Within DFT (r2SCAN), BeS (beryllium sulfide) (R3m) (at T = 300 K) is found to have a lattice thermal conductivity of 120 W/(m K), an isotopically pure lattice thermal conductivity of 130 W/(m K), a lattice thermal conductivity in 100 nm grains of 45 W/(m K), a lattice thermal diffusivity of 57 mm²/s, an isochoric heat capacity of 2.08 MJ/(m³ K) and a heat capacity weighted anharmonic linewidth percent of frequency of 0.31.
CB electrons in LiBaPO4 (lithium barium phosphate) (P31c) was studied in r2SCAN + SOC, where its Seebeck coefficient at 600 K (doping 1e+18 per cm³) equals -513 μV/K, its Seebeck coefficient at 600 K (doping 1e+19 per cm³) equals -317 μV/K and its Seebeck coefficient at 600 K (doping 1e+20 per cm³) equals -139 μV/K.
rubidium sodium cobalt fluoride (Rb2NaCoF6) (Immm) was studied in r2SCAN+U, where its mean on site force constant (Rb) equals 44 N/m, its mean on site force constant (Na) equals 64 N/m, its mean on site force constant (Co) equals 362 N/m and its mean on site force constant (F) equals 91 N/m.
Within hybrid DFT (HSE06), HoN (Fm-3m) is found to have an electronic permittivity of 8.52, a refractive index of 2.92, a birefringence of 0.000, a reflectance below the gap of 0.240 and an electronic polarisability of 4.87 Å³ per formula unit.
Within r2SCAN + SOC, AgAuS (P21/m) (remark: The undoped crystal's own electrons and holes change the coefficient by 10 μV/K or more up to 10¹⁸ per cm³ at 600 K and up to 10¹⁹ at 900 K, and the second set's often at heavier doping and lower temperature too. Those values, of which some even have their sign reversed, hang on the gap, and on giving electrons and holes the same relaxation time. r2SCAN usually makes a gap too narrow. HSE06 gives these bands a gap of 0.75 eV) is found to have a undoped conductivity over relaxation time (best conducting, 300 K) of 0.0023 ×10¹⁸ per Ω m s, a undoped conductivity over relaxation time (best conducting, 600 K) of 0.20 ×10¹⁸ per Ω m s, a undoped conductivity over relaxation time (best conducting, 900 K) of 1.1 ×10¹⁸ per Ω m s, a undoped conductivity over relaxation time (second, 300 K) of 0.0010 ×10¹⁸ per Ω m s, a undoped conductivity over relaxation time (second, 600 K) of 0.12 ×10¹⁸ per Ω m s and a undoped conductivity over relaxation time (second, 900 K) of 0.79 ×10¹⁸ per Ω m s.
Within DFT (r2SCAN), Gd5Pb3 intermetallic (P63/mcm) is found to have a percent change of axes for 1 percent of volume (a) of 0.29 and a percent change of axes for 1 percent of volume (c) of 0.43.
Within DFT (r2SCAN), CaLu2O4 (Cmcm) is found to have a vibrational free energy (50 K) of 55 meV/atom, a vibrational free energy (100 K) of 53 meV/atom, a vibrational free energy (200 K) of 42 meV/atom, a vibrational free energy (298 K) of 23 meV/atom, a vibrational free energy (600 K) of -75 meV/atom and a vibrational free energy (1000 K) of -261 meV/atom.
Within DFT (r2SCAN), CaBe2Ge2-type CeNi2As2 is found to have a highest phonon frequency of 261 cm-1, a mean phonon frequency of 155 cm-1, a Debye temperature of the mean phonon frequency of 297 K, a widest phonon gap of 0 cm-1, a zero point energy of 28.8 meV/atom and an isochoric specific heat at 298 K of 0.291 J/(g K).
Within r2SCAN + SOC, hole carriers in TlSbP2S6 (P21) is found to have a highest power factor over relaxation time (300 K) of 14 ×10¹⁰ W/(m K² s), a highest power factor over relaxation time (600 K) of 20 ×10¹⁰ W/(m K² s) and a highest power factor over relaxation time (900 K) of 20 ×10¹⁰ W/(m K² s).
Ca3WO6 (R-3) (at 600 K) was studied in DFT (r2SCAN), where its lattice thermal conductivity within one 100 nm grain (a) equals 2.7 W/(m K), its lattice thermal conductivity within one 100 nm grain (b) equals 2.7 W/(m K) and its lattice thermal conductivity within one 100 nm grain (c) equals 2.4 W/(m K).
CuGa3As2Te2 (P-4m2) was studied in r2SCAN + SOC (remark: The undoped crystal's own electrons and holes change the coefficient by 10 μV/K or more up to 10¹⁹ per cm³ at 600 K and up to 10¹⁹ at 900 K, and the second set's often at heavier doping and lower temperature too. Those values, of which some even have their sign reversed, hang on the gap, and on giving electrons and holes the same relaxation time. r2SCAN usually makes a gap too narrow. HSE06 gives these bands a gap of 0.80 eV), where its undoped conductivity over relaxation time (300 K) equals 0.0021 ×10¹⁸ per Ω m s, its undoped conductivity over relaxation time (600 K) equals 0.15 ×10¹⁸ per Ω m s and its undoped conductivity over relaxation time (900 K) equals 0.93 ×10¹⁸ per Ω m s.
YPSe3S (P-1) was studied in r2SCAN+rVV10, where its mean phonon frequency (Y) equals 134 cm-1, its mean phonon frequency (P) equals 385 cm-1, its mean phonon frequency (Se) equals 139 cm-1 and its mean phonon frequency (S) equals 244 cm-1.
Within r2SCAN + SOC, hole carriers in SmAuSn intermetallic (P63mc) (remark: The undoped crystal's own electrons and holes change the coefficient by 10 μV/K or more up to 10²⁰ per cm³ at 300 K, up to 10²⁰ at 600 K and up to 10²⁰ at 900 K, and the second set's often at heavier doping and lower temperature too. Those values, of which some even have their sign reversed, hang on the overlap, and on giving electrons and holes the same relaxation time. r2SCAN can close a real gap. In the DFT code and without spin-orbit coupling, HSE06 gives these bands no gap) is found to have a Seebeck coefficient at 600 K (doping 1e+18 per cm³) of -19 μV/K, a Seebeck coefficient at 600 K (doping 1e+19 per cm³) of -18 μV/K, a Seebeck coefficient at 600 K (doping 1e+20 per cm³) of -9 μV/K and a Seebeck coefficient at 600 K (doping 1e+21 per cm³) of 12 μV/K.
RhPS (Pca21) was studied in DFT (r2SCAN) (remark: signs depend on the cell's orientation), where its piezoelectric stress coefficient (e15) equals 0.16 C/m², its piezoelectric stress coefficient (e24) equals 0.04 C/m², its piezoelectric stress coefficient (e31) equals 0.23 C/m², its piezoelectric stress coefficient (e32) equals -0.14 C/m² and its piezoelectric stress coefficient (e33) equals -0.06 C/m².
Hf2N2S (P-3m1) was studied in DFT (r2SCAN), where its rms displacement along one axis at 0 K (Hf) equals 0.027 Å, its rms displacement along one axis at 0 K (N) equals 0.049 Å and its rms displacement along one axis at 0 K (S) equals 0.049 Å.
gallium zirconium iodide (Ga2ZrI6) (R-3) was studied in r2SCAN+rVV10, where its vibrational free energy (50 K) equals 13 meV/atom, its vibrational free energy (100 K) equals 3 meV/atom, its vibrational free energy (200 K) equals -32 meV/atom, its vibrational free energy (298 K) equals -79 meV/atom, its vibrational free energy (600 K) equals -269 meV/atom and its vibrational free energy (1000 K) equals -581 meV/atom.